First-principles data

HSE12 predicts that AgAuHgO4 (P-1) (remark: doubtful: it includes the strain energy of another functional's geometry) has a ΔE_mix vs. I41/a Ag2HgO4 and I41/a Au2HgO4 of -3.175 meV/atom. HSE12 predicts that AgAu3Hg2O8 (P-1) (remark: doubtful: it includes the strain energy of another functional's geometry) has a ΔE_mix vs. I41/a Ag2HgO4 and I41/a Au2HgO4 of -2.399 meV/atom. optB88-vdW predicts that Ag3AuHg2O8 (P-1) (remark: doubtful: it includes the strain energy of another functional's geometry) has a ΔE_mix vs. I41/a Ag2HgO4 and I41/a Au2HgO4 of -3.048 meV/atom.